Calculated properties

When orthorhombic MgCN2 (010) (space group Pnma) (4.9 Å thick film) is calculated with hybrid DFT (HSE06), the VBM depth below vacuum is 5.9 eV. When K7LiO4 (space group P-43m) is calculated with MACE-MPA-0 (machine-learned potential), the ω_max(Γ) of the simulation cell is 297.2 cm⁻¹. When a thin film exposing the (100) face of Ga2Ru2La2C (ca. 13 Å thick, in the ordered crystal's own setting, outermost Ga sites occupied by In) is calculated with WC, the DOS within ~0.2 eV of EF is 0.631 states/eV per atom. When tetragonal HfFe2F8 (110) (space group I-42m) (10.4 Å thick film) is calculated with DFT-PBEsol (remark: doubtful: the cell isn't fully relaxed), the highest spin magnetic moment among all atomic sites is 3.486 μ_B.